DFT results

* Cu(111) (clean) vs. a-SiO2 (4.1 OH nm⁻²), initial uptake of MoCl5 after the inhibitor pyridine (100 Pa; a layer with a one-molecule gap in each cell wherever it stays), precursor at 10 Pa: transition-state theory on optB88-vdW//r²SCAN+rVV10 (no better than guessing on published processes) (remark: r2SCAN+rVV10 missed its lab check on sticking probabilities; first steps on ideal surfaces, not a film's selectivity; one patch of a glass that a learned potential made; the slab has a lower form; this approach missed its lab check on selectivity) log10 of the uptake rate on Cu(111) over that on SiO2 (250 °C) 0.0, log10 of the uptake rate on Cu(111) over that on SiO2 (400 °C) 0.4, log10 of the uptake rate on Cu(111) over that on SiO2 (550 °C) 0.3